1. Ba1 K1 O6 Sc1 W1(112) [P4_2/mmc]: r²SCAN surface energy 1.22 J/m2
2. Bi1 Sb3 Te6 [R3m]: r²SCAN+rVV10 average volume per atom 33.6 Å3/atom